At the r2SCAN level, copper monoiodide in F-43m (in tension along [110], other stresses relaxed) shows a distance between the Cu-I neighbours that the load stretches most (at 12.5% tensile strain) of 2.706 Å and a distance between the Cu-I neighbours that the load stretches most (at 15% tensile strain) of 2.739 Å.